* NASICON-type PbTi₄(PO₄)₆: r2SCAN+rVV10 B_0 67 GPa
* Ba₃GeO₄ (Pmn2₁, no. 31): r²SCAN r2SCAN electronic dielectric constant 4.15
* (110)-oriented In₂SiTe surface (I4̄2d, no. 122): the study of adsorption in HSE06 (starting from r2SCAN's structures) adsorption energy E_ads of CO calculated with the HSE06 hybrid functional -0.50 eV
* Sr₂NBr (R3̄m, no. 166): r2SCAN+rVV10 D_calc 4.62 g/cm3, formation energy with respect to competing phases -117 meV atom⁻¹, cohesive energy of the solid 4.09 eV atom⁻¹